Q: What does HSE06 give for an As-on-Si substitution in β-silicon nitride in P6₃/m, No. 176 (charge state -3, As relaxed off-center, resembling an interstitial–vacancy pair)?
A: The 3rd shortest As–N distance, counting neighbors of As and of its unrelaxed position is 2.87 Å, the stretching constant k(As–N) for the 3rd nearest N among atoms neighboring As or its starting site is 2.0 eV/Å², the 4th shortest As···N contact distance among N atoms adjacent to As or to its initial position is 3.71 Å and the As–N bond-stretching force constant (4th closest N atom among the neighbours of As and of its original site) is -0.4 eV/Å².